Computed values

rev-vdW-DF2 run on dissociation of adsorbed Al(CH₃CH(CH₂)CH₃)2Cl into adsorbed Al(CH₃CH(CH₂)CH₃)2 and Cl on Al-terminated Al₃Ta(110) (remark: this method puts whole depositions too far uphill; a pose with a barely broken bond is lower) finished: ΔrE for separately adsorbed species = 0.37 eV
r²SCAN+rVV10//rev-vdW-DF2 run on dissociation of adsorbed CNH into adsorbed CN and an adsorbed H atom on Si-terminated PtSi(011) (axes b < a < c) (remark: not checked against measurements) finished: ΔrE for separately adsorbed species = -1.23 eV
rev-vdW-DF2 run on the reaction EtCpH* → (EtCp)* + H* on Ru(0001), EtCpH: 1-ethylcyclopentadiene (remark: not checked against measurements) finished: ΔrE for separately adsorbed species = -0.73 eV
RPBE//rev-vdW-DF2 run on surface reaction SiH₂OC(CH₃)(CHC(CH₃)(O))_ads → acac_ads + SiH₂_ads on Ni(111), acac: acetylacetonate (remark: not checked against measurements) finished: ΔrE for separately adsorbed species = 0.23 eV
optB88-vdW//rev-vdW-DF2 run on the reaction H2* → 2 H* on Si-terminated tetragonal MoSi2(112) precovered with 16.9 Si per nm², 1.24 nm² cell (remark: not checked against measurements; the surface itself rearranges; the layer rearranges into a lower form than its reference; the layer has a lower arrangement that the search missed) finished: ΔrE for separately adsorbed species = -1.37 eV
r²SCAN+rVV10//rev-vdW-DF2 run on elementary step SiI₂OC(CH₃)(CHC(CH₃)(O))* → SiIOC(CH₃)(CHC(CH₃)(O))* + I* over the Si-terminated CoSi₂(111) slab (remark: not checked against measurements) finished: ΔrE for separately adsorbed species = -0.35 eV
RPBE//r²SCAN+rVV10 run on α-cristobalite SiO₂(101) at a hydroxyl coverage of 4.9 nm⁻² (one OH per silanol Si), reaction O-InMe2* + H → O-InMe(CH2)* + H2 (hydrogen abstraction by a radical; following O-H* + InMe3 → O-InMe2* + CH4; the grafted In is bonded to one O and one OH of the surface), in-plane supercell area of 1.63 nm² (remark: not checked against measurements) finished: final-state energy with the by-product desorbed, referenced to the isolated reactants = -0.08 eV, E(adsorbed products before desorption) − E(separated reactants) = -0.05 eV, energy cost of releasing the product molecule from the surface into the gas phase = -0.03 eV
rev-vdW-DF2 run on CH₃CH₂CH₂* → CH₃CH₂CH* + H* on Rh(211) (remark: not checked against measurements) finished: ΔrE for separately adsorbed species = -0.20 eV